Simulation summary

compound & system & functional & remark & distance from the sheet's mid-plane [Å] \\
\hline
Fe single atom on pristine 1H-phase WSe2 monolayer, free-standing & at its adsorption site & r²SCAN+rVV10 & this method missed its lab check & 2.60 \\